Be-substituted ZnO in the zinc blende structure, with a Be cation site fraction of 33.3%, relaxed lattice parameters and positions (zero stress), one Zn<sub>32</sub>Be<sub>16</sub>O<sub>48</sub> SQS, no configurational averaging by HSE06 on r²SCAN+rVV10 geometries (remark: this method missed its lab check) -> computed electronic band gap (counting any defect levels) 3.6 eV